[ωB97M-V//ωB97X-D3(BJ)] gas-phase ligand exchange WH2Cp2 + Al(CH3)3 → WH(CH3)Cp2 + AlH(CH3)2 (remark: not checked against measurements): reaction enthalpy ΔHr (298 K) = 77.5 kJ mol⁻¹, Gibbs free energy of reaction at 100 °C and 1 bar = 77.4 kJ mol⁻¹, Gibbs free energy of reaction at 200 °C and 1 bar = 77.1 kJ mol⁻¹, Gibbs free energy of reaction at 300 °C and 1 bar = 76.7 kJ mol⁻¹, Gibbs free energy of reaction at 400 °C and 1 bar = 76.3 kJ mol⁻¹
[transition-state theory on optB88-vdW//r2SCAN+rVV10] clean Mo(110) surface, reaction Ru(EtCp)(NC4H4) → C11H12NRu* + H* (by C-H scission; Ru(EtCp)(NC4H4) = (ethylcyclopentadienyl)(pyrrolyl)ruthenium), 1.12 nm² cell, gas at 10 Pa (remark: r2SCAN+rVV10 missed its lab check on sticking probabilities; the adsorbed molecule has a nearly broken bond; with estimated vibrations): log10(r_net / s⁻¹) per site at 150 °C, competing reactions neglected = 4.2, log10(r_net / s⁻¹) per site at 250 °C, competing reactions neglected = 4.2, log10(r_net / s⁻¹) per site at 350 °C, competing reactions neglected = 4.1, log10(r_net / s⁻¹) per site at 450 °C, competing reactions neglected = 4.1
[HSE06 on r2SCAN geometries] a-InGaZnO₄ cooled at a rate of 3 × 10¹² K/s, In atom (neighbours O at 2.13, 2.14, 2.21, 2.23 and 2.30 Å; nearest metal Zn at 2.90 Å; 2.03 Å from the defect) with the most spin in its sphere at an O vacancy (charge +1; the missing O was bonded to 2 In, 1 Ga and 1 Zn; nearest metals Zn at 1.8 Å, In at 2.0 Å, Ga at 2.1 Å, In at 3.1 Å and Ga at 3.6 Å) (remark: a learned potential made the glass; it may ionize in a larger cell; this form is never the stable one in HSE06): s-orbital spin population in the atom's PAW sphere = 0.097 electrons, spin-up minus spin-down p occupancy of the atom's PAW sphere = 0.068 electrons, nd↑ − nd↓ in the atom's PAW sphere = 0.011 electrons
[r²SCAN] near-interface Ga dangling bond with three N back-bonds at Si₃N₄ on both polar faces of GaN, 0.6 Å into the GaN from interface 1, the Ga face, (0001), of GaN against Si3N4, total charge 0, reaction: Ga• + H2 → Ga-H + H (remark: one path at one site in one model; a route with other bond changes is lower; the released atom ends up bonded, not free; an end point may not be fully relaxed; not checked against measurements): activation energy for the reverse reaction, Ea,r = 0.31 eV
[PBE0-D3(BJ)] gas-phase reaction YH3 + NH3 → YH2(NH2) + H2 (remark: not checked against measurements; the reactants first form a complex; the barrier from the reactants' complex may be much higher): single-step enthalpy of the transition state relative to separated reactants at 298 K = -87.6 kJ mol⁻¹, ΔS^‡ of the elementary step at 298 K and 1 bar, vs. separated reactants = -140 J/(mol K)
[ωB97X-D3(BJ)] gas-phase ligand-exchange reaction MoO₂Br₂ + BCl₃ → MoO₂BrCl + BBrCl₂: new Mo–Cl bond length in the first product = 2.24 Å, Mayer's bond order for the new molybdenum-chlorine bond in the first-listed product = 1.00, Mo Hirshfeld charge (first product) = 0.86 e, B-Br bond length in the second product (bond formed by the reaction) = 1.90 Å, Mayer bond order (MBO) of the newly formed B–Br bond in the second product = 1.34, Hirshfeld partial charge q(B) in the second product = 0.14 e
[r2SCAN+rVV10] hydrogenated amorphous silicon (a-Si:H) containing 10% hydrogen (H₁₂Si₁₀₈ supercell), one CH4 molecule, at one cell's lowest site, centred 2.86 Å from the nearest atom of the undisturbed glass, closest contact H to Si 2.41 Å (remark: not checked against measurements; a learned potential made the glass): E_sol (vs. free gas, < 0 if bound) = 0.73 eV, zero-point energy correction to the solution energy = 0.09 eV
[transition-state theory on r2SCAN+rVV10] amorphous SiOCN with 11% H (modelled as Si40O40N18C10H14), reaction Si-N + H2O → Si-OH + H-N of one molecule with one Si-N bond, at one 1.75 Å bond picked for a low product, with the attacked Si bonded to 2 O and 2 N, and the leaving N to 3 Si at angles of 125° and 126° to the bond (remark: not checked against measurements; the glass is a bond-switching model; no tunnelling or back reaction): lg A at 900 °C (prefactor A in s⁻¹, incl. ZPVE contribution) = 11.8
[r2SCAN+rVV10] BCl₃ adsorbed on the clean β-Mo₂N(001) surface, coverage 0.69 per nm², intact (remark: the surface is metastable, as it has a lower form; at best metastable, as a reacted form is lower in r2SCAN+rVV10): adsorbate charge state from Bader charge analysis (net charge, electron gain negative) = -0.84 e, work function change upon adsorption = 0.15 eV
[HSE06 on r2SCAN geometries] amorphous In-Ga-Zn oxide (In:Ga:Zn = 4:1:1), O atom (bonded to 3 In and 1 Zn; 3.30 Å from the defect) at an O vacancy holding one H (charge +1; as H on metal; the missing O was bonded to 2 In and 2 Ga; nearest metals Ga at 1.8 Å, Ga at 2.0 Å, In at 2.3 Å, In at 2.4 Å and Ga at 3.4 Å) (remark: such values missed their lab check; a learned potential made the glass): C_Q(¹⁷O) = -2.30 MHz
[harmonic transition-state theory on rev-vdW-DF2] the reaction Al(CH3CH(CH2)CH3)2* + TiCpCl3* → Al(CH3CH(CH2)CH3)2Cl* + TiCpCl2* on Al-terminated γ-TiAl(110) (remark: this method missed its lab check on barriers; only an estimate, as no saddle converged): log10 of the forward reaction rate per site in s⁻¹ at unit coverages and 200 °C = 5.9, log10 of the forward reaction rate per site in s⁻¹ at unit coverages and 300 °C = 6.9, log10 of the forward reaction rate per site in s⁻¹ at unit coverages and 400 °C = 7.6, log10 of the backward rate constant in site⁻¹ s⁻¹ at 300 °C and unit coverages = -0.4
[r2SCAN+rVV10] polar o-phase (Pca21) Hf₀.₅Zr₀.₅O₂ (001) film with 6 layers of metal ions and vacuum on both sides, polar axis c, Hf and Zr in alternate planes, in-plane lattice relaxed, with areas as cut, with 1 × (OH⁻ added on the positive face and H⁺ added on the negative face) per 26 Å² cell (remark: not checked against measurements; sensitive to the arrangement of H; the k-mesh can miss a band edge): ionisation energy of the positively polarised face = 6.48 eV, ionization potential of the negatively polarized surface = 6.29 eV, EA of the positively polarized surface = 2.62 eV, Eea (negatively polarised face) = 2.43 eV, calculated VBM–CBM gap (counting any surface states) = 3.9 eV